Simulation summary

According to PBE+D3(BJ), the (11-20) surface plane of InGaAlAs3 (indium gallium aluminum arsenide) (P3m1) (8.2 Å film) has a VBM depth below vacuum of 5.06 eV.

At the DFT-LDA level, the (11-20) surface plane of Ge3SSeTe (P3m1) (7.9 Å film) shows a VBM depth below vacuum of 4.94 eV.

At the HSE06@PBE level, the (110) surface of zinc-blende GaN (F-43m) (4.8 Å film) shows a VBM depth below vacuum of 6.45 eV. Experimentally, GaN (P63mc) has an ionisation energy of 7.5 eV (p-type; sum of electron affinity and band gap).

At the r2SCAN meta-GGA level, a 2D sheet of Cl18Pb2SiZn3 shows a VBM depth below vacuum of 8.07 eV.

According to GGA-PBE, the (001) surface of MgTa2O6 (P42/mnm) (9.3 Å film) has a VBM depth below vacuum of 7.57 eV.

According to GGA-PBEsol, the (001) surface plane of ScInN2 (scandium indium nitride) (I4_1/amd) (6.8 Å film) has a VBM depth below vacuum of 3.91 eV.

At the HSEsol level, the (10-10) surface plane of wurtzite SeZn (P6_3mc) (3.4 Å film) shows a VBM depth below vacuum of 6.37 eV. When SeZn (phase not stated) is measured, the ionisation energy is 6.82 eV (photothreshold).

According to r2SCAN meta-GGA, a 2D sheet of bulk Janus 3R-MoSSe (1 layer) (remark: doubtful) has a VBM depth below vacuum of 6.22 eV.

At the WC level, the (10-10) surface plane of 2H-SZn (13.3 Å film) shows a VBM depth below vacuum of 6.09 eV. Measurements on SZn (phase not stated) find an ionisation energy of 7.5 eV.

According to DFT-LDA, the (0001) surface of Y2O3 (R-3c) (7.6 Å film) has a VBM depth below vacuum of 4.19 eV.

According to SCAN, the (110) surface plane of rock salt NY (6.9 Å film) has a VBM depth below vacuum of 2.96 eV.

At the optB88-vdW level, the (001) surface plane of wolframite-type InO4Ta (7.8 Å film) shows a VBM depth below vacuum of 6.61 eV.